First-principles data

An O atom (bonded to 1 In and 2 Ga; 2.81 Å from the defect) at an O vacancy holding one H (charge +1; as H on metal; the missing O was bonded to 3 Ga; nearest metals Ga at 1.9 Å, Ga at 2.1 Å, Ga at 2.3 Å, In at 3.0 Å and Ga at 3.4 Å) in indium gallium oxide (amorphous, 1 In per 5 Ga) was studied in HSE06 on r2SCAN geometries (remark: such values missed their lab check; a learned potential made the glass; the sign means little, as η is near 1), where its ¹⁷O NMR quadrupolar coupling parameter C_Q equals 5.53 MHz. An O atom (bonded to 3 Ga at 1.90 to 2.13 Å) in amorphous Ga2O3 (defect-free, quenched sample 4) was studied in LAK on r2SCAN geometries (remark: such values missed their lab check; a learned potential made the glass), where its ¹⁷O NMR quadrupolar coupling parameter C_Q equals 4.95 MHz. An O atom (bonded to 2 In and 1 Ga at 1.83 to 2.13 Å) in low-density non-crystalline InGaZnO4 (mass density 4.75 g/cm³) (sample 8, generated by quenching, no defect introduced) was studied in LAK on r2SCAN geometries (remark: such values missed their lab check; a learned potential made the glass), where its ¹⁷O NMR quadrupolar coupling parameter C_Q equals 3.79 MHz. Within r2SCAN, an O atom (bonded to 1 Ga and 2 Zn; 3.40 Å from the defect) at an O vacancy (charge +2; the missing O was bonded to 2 In and 2 Zn; nearest metals Zn at 2.0 Å, In at 2.4 Å, In at 2.4 Å, Zn at 3.0 Å and Ga at 3.4 Å) in amorphous In-Ga-Zn-O (In:Ga:Zn = 1:1:2) (remark: such values missed their lab check; a learned potential made the glass; includes a lasting rearrangement of the glass) is found to have a ¹⁷O NMR quadrupolar coupling parameter C_Q of -4.17 MHz and an asymmetry η_Q of the quadrupole coupling tensor of 0.60. Within HSE06 on r2SCAN geometries, an O atom (bonded to 1 In and 3 Zn; 3.05 Å from the defect) at interstitial H (charge +1; as a hydroxyl; nearest metals Zn at 2.4 Å, Zn at 2.6 Å, In at 2.7 Å, In at 2.9 Å and Zn at 3.0 Å) in amorphous In-Ga-Zn oxide (In:Ga:Zn = 5:1:6) (remark: such values missed their lab check; a learned potential made the glass; the sign means little, as η is near 1) is found to have a ¹⁷O NMR quadrupolar coupling parameter C_Q of -1.54 MHz. Within HSE06 on r2SCAN geometries, an O atom (bonded to 1 In and 2 Zn; 3.85 Å from the defect) at an O vacancy (charge +2; the missing O was bonded to 2 In and 2 Zn; nearest metals In at 2.0 Å, Zn at 2.4 Å, In at 2.7 Å, Zn at 2.8 Å and In at 3.4 Å) in amorphous In-Ga-Zn-O (In:Ga:Zn = 4:1:1) (remark: such values missed their lab check; a learned potential made the glass; includes a lasting rearrangement of the glass) is found to have a ¹⁷O NMR quadrupolar coupling parameter C_Q of 4.76 MHz. An O atom (bonded to 2 Ga and 1 Zn; 2.97 Å from the defect) at an O vacancy (charge 0; the missing O was bonded to 2 Ga and 1 Zn; nearest metals Zn at 1.6 Å, Ga at 1.6 Å, Ga at 2.7 Å, Zn at 3.7 Å and Ga at 3.7 Å) in gallium zinc oxide (amorphous, 1 Ga per 1 Zn) was studied in LAK on r2SCAN geometries (remark: such values missed their lab check; a learned potential made the glass), where its ¹⁷O NMR quadrupolar coupling parameter C_Q equals 6.10 MHz. Within LAK on r2SCAN geometries, an O atom (bonded to 3 In and 1 Zn; 3.10 Å from the defect) at an O vacancy holding one H (charge +1; as H on metal; the missing O was bonded to 2 In, 1 Ga and 1 Zn; nearest metals In at 2.1 Å, Zn at 2.2 Å, In at 2.2 Å, Ga at 2.5 Å and Zn at 3.0 Å) in amorphous In-Ga-Zn oxide (In:Ga:Zn = 2:1:1) (remark: such values missed their lab check; a learned potential made the glass; the sign means little, as η is near 1) is found to have a ¹⁷O NMR quadrupolar coupling parameter C_Q of 1.74 MHz.